Computed values

Within optB88-vdW//rev-vdW-DF2, OH on the Ni/Si-terminated (111) surface of NiSi at an initial O coverage of 10.4 atoms nm⁻² (in-plane cell area 1.16 nm²) (remark: the same calculation in rev-vdW-DF2 missed its lab check on clean surfaces; the surface itself rearranges; the layer rearranges into a lower form than its reference; the search may have missed a lower arrangement of the layer; may include a further rebuilding of the surface) is found to have a formation energy relative to H2O(g) and H2(g) of -1.43 eV and a change in adsorption energy relative to the clean surface (positive = weaker binding) of 0.02 eV.
Within optB88-vdW//rev-vdW-DF2, SiCl adsorbed on Mo(110) precovered with 14.3 Si per nm² (1.12 nm² cell) (remark: the same calculation in rev-vdW-DF2 missed its lab check on clean surfaces) is found to have a formation energy relative to SiH4(g), HCl(g) and H2(g) of -1.06 eV.
cyclo-[C(CH(CH2)(CH3))CHCHC(CH3)CHCH] on Ru(10-15) was studied in optB88-vdW//rev-vdW-DF2 (remark: the same calculation in rev-vdW-DF2 missed its lab check), where its formation energy relative to CH4(g) and H2(g) equals 6.02 eV.
an Al(C2H5) adsorbate on γ-phase TiAl(110) with Al termination was studied in RPBE//rev-vdW-DF2 (remark: the same calculation in rev-vdW-DF2 missed its lab check), where its formation energy, ΔE_form, using solid Al, CH4 gas and H2 gas as references equals 0.91 eV.
Within HSE06 (relaxed in HSE06), a substitutional chlorine impurity (Cl_O) in low-density (5.24 g cm⁻³) amorphous InGaZnO4 (relative to half a molecule each of Cl2 and O2, electron chemical potential at the CBM, O site with original nearest neighbours Ga at 1.86, 1.90 Å and Zn at 2.03, 2.27 Å) (remark: a learned potential made the glass; not checked against measurements; one site in one model) is found to have a formation energy in charge state +1 of 2.16 eV.
atomic H adsorbed on Si-terminated C54-TiSi2(111) precovered with 3.7 N(CH3)2 per nm² (in-plane cell area 1.36 nm²) was studied in RPBE//rev-vdW-DF2 (remark: the same calculation in rev-vdW-DF2 missed its lab check on clean surfaces), where its ΔE_form, H2(g) reference equals -0.23 eV and its change in adsorption energy relative to the clean surface (positive = weaker binding) equals -0.10 eV.
SiBrN(CH3)2/TaSi2(10-12) (Si-terminated) was studied in RPBE//rev-vdW-DF2 (remark: the same calculation in rev-vdW-DF2 missed its lab check), where its formation energy against CH4(g), NH3(g), SiH4(g), HBr(g) and H2(g) equals 0.97 eV.
Within RPBE//rev-vdW-DF2, CH2NH2/NiSi2(111) (Si-terminated) (remark: the same calculation in rev-vdW-DF2 missed its lab check) is found to have a formation energy relative to CH4(g), NH3(g) and H2(g) of 1.16 eV.
CH3CH2CH2CH2 adsorbed on Sc/Si-terminated ScSi(010) (axes c < a < b) was studied in r²SCAN+rVV10//rev-vdW-DF2 (remark: the same calculation in rev-vdW-DF2 missed its lab check), where its formation energy relative to CH4(g) and H2(g) equals 2.00 eV.
Within r²SCAN, near-interface H interstitial in GeO2/Ge(001) (1.7 Å into the amorphous GeO2 from interface 1, bonded to 1 O at charge +1, bonded to 1 H at charge -1, Fermi level at the VBM of Ge, against H2 molecules) (remark: one site in one model; not checked against measurements) is found to have a defect formation energy in charge state +1 of 0.18 eV.
Within r²SCAN+rVV10//rev-vdW-DF2, CCHCHCHCCHCHC on N-precovered Rh(111) (4.0 N/nm²) (in-plane cell area 1.01 nm²) (remark: the same calculation in rev-vdW-DF2 missed its lab check on clean surfaces; the layer rearranges into a higher form than its reference, and a lower one may exist; the slab's lower magnetic state isn't used) is found to have a formation energy relative to CH4(g) and H2(g) of 9.23 eV and a change in adsorption energy relative to the clean surface (positive = weaker binding) of 1.09 eV.
Within r²SCAN, interstitial chlorine in amorphous indium gallium zinc oxide (In:Ga:Zn = 2:1:2) (mean over sites, EF = Ec, versus ½Cl2) (remark: a learned potential made the glass; not checked against measurements) is found to have a formation energy in charge state -1 of -0.75 eV.
Ta(CH3OH)(CH3O)2(NH2) adsorbed on the N-terminated (10-11) surface of ε-TaN was studied in r²SCAN+rVV10//rev-vdW-DF2 (remark: the same calculation in rev-vdW-DF2 missed its lab check), where its formation energy relative to Ta(s), CH4(g), H2O(g), NH3(g) and H2(g) equals -2.55 eV.
interstitial molecular N2 in amorphous In-Ga-Zn-O with In:Ga:Zn of 5:1:3 (at a site beside a void where it rests at charge 0 as an N2 molecule, with N bonded to Zn at 2.18 Å, and N bonded to In at 2.53 Å, Fermi level at the conduction band minimum, against N2 gas) was studied in r²SCAN (remark: a learned potential made the glass; not checked against measurements; without dispersion; one site in one model), where its formation energy in charge state 0 equals 1.34 eV.
cyclo[C(CHC)CHCHCHCH] adsorbed on Ir(111) was studied in RPBE//rev-vdW-DF2 (remark: the same calculation in rev-vdW-DF2 missed its lab check), where its formation energy relative to CH4(g) and H2(g) equals 8.78 eV.
Within rev-vdW-DF2, CCHCHCHC/Al3Ta(110) (Al-terminated) (remark: this method missed its lab check) is found to have a formation energy relative to CH4(g) and H2(g) of 6.56 eV.